Simulation summary

Calculations on the band of the rock of CH3 bonded to Si (the 3rd highest in wavenumber of 4 such; one mode per cell) at the reacting site after the step O-H* + SiMe3Cl → O-SiMe2Cl* + CH4 on hydroxylated α-cristobalite SiO$_{2}$(101) (single silanols, 4.9 OH/nm²) (A$_{cell}$ = 1.6 nm²) with PBEsol (remark: not checked against measurements; the product may have lower forms) yield an IR intensity per cell with the field normal to the surface of 0.2 km/mol.